Simulation summary

compound, space group, case, theory, remark, result
gas-phase reaction S(NEt2)2 → SH(NEt2) + EtN=CHMe, -, -, transition-state theory on ωB97M(2)//PBE0-D3(BJ), not checked against measurements, decadic logarithm of k∞ in s⁻¹ at a temperature of 200 °C -11.1; decadic logarithm of k∞ in s⁻¹ at a temperature of 300 °C -6.9; decadic logarithm of k∞ in s⁻¹ at a temperature of 400 °C -3.8
gas-phase ion-pair formation e⁻ + MgH(OiPr) → MgH⁻ + OiPr⁺ (rearranged) + e⁻, -, -, PBE0-D3(BJ)//ωB97X-D3(BJ), not checked against measurements, thermodynamic threshold (T = 0 K) 8.80 eV
amorphous SiO2 (4.1 OH/nm²), -, "etch step (*O)3Si(OH) + HF(g) + NH3(g) → (*O)3SiF + H2O(g) + NH3(g) (HF replacing OH, with NH3 as the proton's relay), reactant-state bonds at one Si centre: r(Si–O) = 1.60/1.63/1.64/1.64 Å, cell area = 1.45 nm²", ωB97M-V//r2SCAN+rVV10 with a CCSD(T) cluster correction, "not checked against measurements; one patch of a glass that a learned potential made; one site of one small amorphous model; the surface is metastable, as it has a lower form", "total co-adsorption energy of the two molecules in the initial state, negative for binding -1.55 eV; reaction energy ΔE = E(separated products) − E(separated reactants) -0.25 eV; ΔE_rxn (separated reactants → adsorbed products, before desorption) -0.99 eV; E_des of both gaseous products 0.73 eV"
P in place of one Si atom 0.6 Å below the Ni-terminated δ-Ni2Si(100) surface, -, axes b < a < c, r2SCAN+rVV10 on rescaled rev-vdW-DF2 geometries, the same calculation in rev-vdW-DF2 missed its lab check on pure metals; the clean slab may be magnetic, "substitutional incorporation energy (P source: gaseous PH3 minus 3/2 H2, Si sink: crystalline Si) -0.82 eV"
2H-WSe2, P63/mmc, Bi on Se's site, hybrid DFT (HSE06), not checked against measurements, "E_ZPL (electron capture, initial charge 0) 1.26 eV; relaxation energy E_rel (electron capture, initial charge 0) 0.09 eV; average phonon energy ⟨ħω⟩ for electron trapping at a defect of charge 0 19 meV; S (Huang–Rhys, lower bound) for e⁻ capture at q = 0 5.0; classical electron capture barrier for charge state 0 3.60 eV; emission peak energy for radiative electron capture in charge state 0 1.16 eV"
a 2-atom Ir cluster on bare MgO(100), -, "lowest form found, unreacted with the surface", HSE06+D3(BJ)//r2SCAN+rVV10, the same calculation in r2SCAN+rVV10 missed its lab check, binding energy per atom relative to isolated adatoms (positive = bound) 1.04 eV; E_detach (one atom to an isolated adatom) 2.08 eV; cluster binding energy per atom with respect to atoms in vacuum (> 0 if bound) 3.10 eV
low-density non-crystalline InGaZnO4 (mass density 5.24 g/cm³), -, "O atom (bonded to 2 Ga and 2 Zn; 3.78 Å from the defect) at an O vacancy holding one H (charge -1; as H on metal; the missing O was bonded to 2 In and 2 Zn; nearest metals In at 1.7 Å, Zn at 1.8 Å, In at 2.1 Å, Zn at 2.3 Å and Ga at 3.4 Å)", HSE06 on r2SCAN geometries, "such values missed their lab check; a learned potential made the glass; it may ionize in a larger cell; metals trap two of the electrons, and in HSE06 such forms are almost never as stable as charge +1", oxygen-17 quadrupolar coupling C_Q -3.15 MHz
"m-HfO2 (010) slab in vacuum (P21/c, 6 cation layers)", -, adsorbate density 4 H2O/26 Å² on each face, r2SCAN+rVV10, not checked against measurements, average Bader charge q of non-cation-bound H2O at the surface -0.01 e
an O vacancy holding one H in amorphous Ga-Zn oxide (Ga:Zn = 2:1), -, "mean over 8 sites with 3 Ga around the site, Fermi level at the conduction band minimum, against ½O2 and ½H2", hybrid DFT (HSE06), "a learned potential made the glass; not checked against measurements; some of its traps are shallow in r2SCAN, and may ionise in a larger cell", E^f (q = -1) 4.37 eV
Mo(CH3C(CH2)(CH3)N)((CH3)3CN) dissociation to Mo((CH3)3CN) + CH3C(CH2)(CH3)N (all species adsorbed on Mo(110)), -, -, harmonic transition-state theory on r2SCAN+rVV10//rev-vdW-DF2, "the same calculation in rev-vdW-DF2 missed its lab check on barriers; a ligand is bound by another atom than usual; the saddle has no imaginary mode on a rigid slab; the barrier may be too low, as DFT didn't follow the whole path", log10(k_f/s⁻¹) at 200 °C 3.4; log10(k_f/s⁻¹) at 300 °C 5.2; log10(k_f/s⁻¹) at 400 °C 6.4
silicon-I, -, "tin–hydrogen complex (Sn(Si)–H(i)), charge 0, spin 1/2, about C3v symmetry, nucleus: Si with 4 Si at 2.35 to 2.36 Å, 3.95 Å from the atom with the most spin, mean of 3 alike", PBEsol on HSE06 geometries, this charge is never the stable one; sensitive to the k-mesh, net unpaired spin inside the atomic Voronoi polyhedron 0.022 electrons
bare rutile SnO2(110), -, "ordered monolayer of the thiol C18H38S (R-SH → RS* + H*, R = octadecyl, H* on a surface anion), 3.11 × 10¹⁴ molecules/cm², 2 per cell", optB88-vdW on rev-vdW-DF2 geometries, not checked against measurements; sensitive to the slab's thickness, energy of reaction per attached molecule starting from the unfunctionalised substrate and the gas (negative if downhill) -3.93 eV
t-Hf0.5Zr0.5O2:Ca (P42/nmc) with 3.12% Ca on the cation sublattice and 1.56% charge-compensating V_O on the O sublattice, -, "film constrained in plane to the (111) net of the polar phase, biaxially strained by 0%, own lowest-energy orientation, alloy modeled by one Zr16Hf15CaO63 SQS", r2SCAN+rVV10, not checked against measurements, mean optical dielectric constant 4.88
MoSi2, I4/mmm, "free-standing 0.59 nm thick (101) film, 6 atomic layers, both faces Si-terminated and cut 0.99 Å above the next Mo layer, with 7.4 F atoms/nm² adsorbed in an ordered layer on the top face", PBEsol on rescaled r2SCAN geometries, -, DOS(E_F) normalised by the number of atoms in the conductor 0.337 states/(eV atom)
RuOF(ads) → RuF(ads) + O(ads) on Ru(0001) at an O precoverage of 3.9 nm⁻², -, A = 1.02 nm², harmonic transition-state theory on r2SCAN+rVV10//rev-vdW-DF2, the same calculation in rev-vdW-DF2 missed its lab check on clean surfaces' barriers, log10(k_f/s⁻¹) at 200 °C 9.2; log10(k_f/s⁻¹) at 300 °C 9.9; log10(k_f/s⁻¹) at 400 °C 10.3; base-10 logarithm of the per-site reverse rate constant in s⁻¹ at 300 °C and unit coverages 7.7
SiGe (F-43m) at 6.25% In occupancy of the Si site (1.5×10²¹ In atoms per cm³), -, "long-range-ordered alloy, regularly spaced neutral dopants, constrained to the pristine r2SCAN cell, no SO coupling", DFT (r2SCAN), not checked against measurements, "rms hole–defect scattering matrix element of the dopant multiplied by supercell volume Ω, for q = 0.80 Å⁻¹ at 0.36 eV from the valence band maximum 140 eV Å³"